When interstitial Nb in R-Nb2O5 (C2/m) is calculated with HSE, the (+5/+4) CTL above the VBM is 2.57 eV, the (+5/+4) CTL below the CBM is 1.24 eV, the (+4/+3) CTL above the VBM is 2.94 eV, the (+4/+3) CTL below the CBM is 0.87 eV, the (+3/+1) CTL above the VBM is 3.07 eV and the (+3/+1) CTL below the CBM is 0.75 eV. We ran HSE on the Ca$_{4}$ZrTi$_{3}$Si$_{4}$O$_{20}$(01$\bar{1}$) surface (P$\bar{1}$, triclinic) (top layer O, then O and Ca$_{2}$Si$_{2}$O$_{2}$, from the bulk band edges) and found that its valence band maximum below the vacuum level is 8.79 eV. We ran r2SCAN with HSE06 band edges on the Sb vacancy (V$_{Sb}$) in Zn$_{2}$Si$_{2}$SbAs$_{3}$ (C2, monoclinic) (remark: further charges may be stable) and found that its ZPL (e⁻ capture at q = 0) is 1.01 eV, its Franck-Condon shift d$_{FC}$ for capture of an electron by a center of charge 0 is 0.48 eV, its PL band maximum ħω_max for radiative capture of a CBM electron in charge state 0 is 0.53 eV and its emission FWHM at 300 K for electron capture in charge state 0 is 0.38 eV. We ran r²SCAN on the Co$_{2}$TiSi(100) surface (Fm$\bar{3}$m, cubic) (top layer a half-occupied layer of Co, then TiSi) and found that its vertical relaxation of surface cobalt (negative towards the centre of the slab) is -0.20 angstrom.